Simulation summary

r2SCAN meta-GGA gives AgPb (P-6m2) a magnetization M of 0.00 μB per atom.